CaRuRhAs$_{2}$ [I$\bar{4}$m2], (100) surface plane, 6.1 Å film
functional: MS-B86bl
workfunction: 3.90 eV

Ga$_{4}$PBi$_{3}$ [P$\bar{4}$3m]
functional: PET-OMat-S (machine-learned potential)
bulk modulus B: 40 GPa

ScNiLiAl [Imm2]
functional: DFT (r2SCAN)
Θ$_{D}$ (elastic): 499.5 K

RbHgBiBr$_{6}$ [P312]
functional: mBEEF
theoretical VBM–CBM gap: 2.79 eV

Sr2Cu2HfSe5 [C2/m], (010) surface, 6.0 Å film
functional: r2SCAN+SOC
remark: doubtful: it includes the strain energy of another functional's geometry
specific surface energy: 0.73 J/m2

Ti$_{2}$VO$_{5}$ [C2/c], neutral O$_{\mathrm{i}}$, 32-atom cell
functional: DFT (r2SCAN)
largest local magnetic moment (spin contribution): 1.808 Bohr magnetons

RaAs2O6 [P-31m]
functional: HISS+SOC
theoretical VBM–CBM gap: 6.03 eV

ScPd$_{4}$Au$_{5}$ [P$\bar{1}$], (001) surface plane, 18.2 Å film
functional: DFT (r2SCAN)
density of states within about 0.2 eV of the Fermi energy: 0.316 states/eV per atom

InGa$_{5}$Al$_{2}$N$_{8}$ [C222], neutral In$_{\mathrm{i}}$, 32-atom cell
functional: MS-PBEl
theoretical largest energy gap near the Fermi level: 1.229 eV
theoretical energy gap between occupied and unoccupied states: 0.000 eV

ZrTaC$_{2}$ [R$\bar{3}$m], neutral V$_{\mathrm{Ta}}$, 32-atom cell
functional: DFT (r2SCAN)
average outward movement of the atoms coordinating the defect site: 0.080 angstrom
largest displacement magnitude among host-lattice atoms: 0.086 angstrom

Sc$_{2}$InN [Cmcm], (001) surface plane, 9.0 Å film
functional: DFT (r2SCAN)
mean nearest-neighbor separation: 2.368 angstrom
z$_{max}$ − z$_{min}$ of the slab's atomic positions: 7.456 angstrom
smallest interatomic separation: 2.142 angstrom

1T-titanium disulfide, Pd$_{\mathrm{Ti}}$, 1 in 9
functional: DFT (LDA)
remark: doubtful: it includes the strain energy of another functional's geometry
energy of substitution: 3.98 eV

In$_{3}$Ga$_{2}$PSb$_{4}$ [R3m], Ge$_{\mathrm{Sb}}$ (site 2 of 4), 1 in 16
functional: DFT (PBEsol)
energy of substitution: 0.34 eV

Ga2SeS [Pmn21], sheet, 2 layers
functional: r2SCAN+D3(BJ)
theoretical smallest direct gap: 2.212 eV

Hf$_{3}$Mn$_{2}$Ag [P4/mmm], (110) surface plane, 6.6 Å film
functional: WC
density of states within about 0.2 eV of the Fermi energy: 1.025 states/eV per atom
spin polarization P close to the Fermi level: -38.97 %
largest local magnetic moment (spin contribution): 1.989 Bohr magnetons

WTi$_{2}$VC$_{4}$ [R3m], (11$\bar{2}$0) surface plane, 6.0 Å film
functional: r2SCAN+SOC
density of states within about 0.2 eV of the Fermi energy: 0.458 states/eV per atom

SrPt$_{2}$InSb [P2$_{1}$/m], (010) surface plane, 6.8 Å film
functional: TM
workfunction: 3.81 eV

GeSi$_{11}$ [R3], Al$_{\mathrm{Ge}}$, 1 in 4
functional: PET-OMat-S (machine-learned potential)
energy of substitution: 0.53 eV

La$_{2}$Ni$_{2}$AsP [P$\bar{6}$m2], (11$\bar{2}$0) surface plane, 8.1 Å film
functional: DFT (r2SCAN)
mean nearest-neighbor separation: 2.493 angstrom
z$_{max}$ − z$_{min}$ of the slab's atomic positions: 6.459 angstrom
smallest interatomic separation: 2.234 angstrom

YI$_{3}$ (yttrium iodide) [R$\bar{3}$], atomically thin sheet, 2 layers
functional: r2SCAN+rVV10
ionization potential: 6.88 eV

LiAlPb2O6 [R3], neutral Pb vacancy (site 1 of 2), 40-atom cell, from the pure elements
functional: hybrid DFT (HSE06)
remark: doubtful: it includes the strain energy of another functional's geometry
E$_{f}$: 8.68 eV

TaNbRu$_{6}$ [I4/mmm], neutral V$_{\mathrm{Ta}}$, 32-atom cell
functional: hybrid DFT (HSE06)
density of states within about 0.4 eV of the Fermi energy: 0.861 states/eV per atom

KAuCl2(11-20) slab [P63/mmc], thickness t = 5.0 Å
functional: WC
ionization potential: 5.96 eV

CaIn$_{2}$Ga$_{2}$ [I4/mmm], (100) surface plane, 9.1 Å film
functional: DFT (PBEsol)
density of states within about 0.2 eV of the Fermi energy: 0.460 states/eV per atom

Nb$_{3}$Ru$_{4}$In [R$\bar{3}$m], Pt$_{\mathrm{Ru}}$ (next to 1 In, 7 Nb and 6 Ru), 1 in 16
functional: HSE12s
density of states within about 0.4 eV of the Fermi energy: 0.424 states/eV per atom

ScCuB [Cmcm]
functional: hybrid DFT (HSE06)
theoretical VBM–CBM gap: 0.00 eV

K2UF6 (potassium hexafluorouranate(IV)) [No. 189], (10-10) surface plane, thickness t = 11.3 Å
functional: PBEsol+U
largest local magnetic moment (spin contribution): 1.664 Bohr magnetons

HfNb2Ga2 [P4/mbm], (100) surface, 10.5 Å film
functional: HISS
density of states within about 0.2 eV of the Fermi energy: 0.686 states/eV per atom

Rb$_{2}$YScS$_{4}$ [P$\bar{3}$m1], (11$\bar{2}$0) surface plane, 7.8 Å film
functional: hybrid DFT (HSE06)
theoretical VBM–CBM gap: 3.31 eV

Y$_{4}$SnN$_{2}$S [P$\bar{6}$m2], Se$_{\mathrm{S}}$, 1 in 4
functional: hybrid DFT (HSE06)
energy of substitution: 0.63 eV

Pt7Pd2 [P-31m], (0001) surface, 6.8 Å film
functional: DFT (r2SCAN)
workfunction: 5.85 eV

PtAl$_{4}$Si [P4/mmm], neutral Pt$_{\mathrm{Al}}$, 24-atom cell
functional: DFT (r2SCAN)
density of states within about 0.4 eV of the Fermi energy: 0.289 states/eV per atom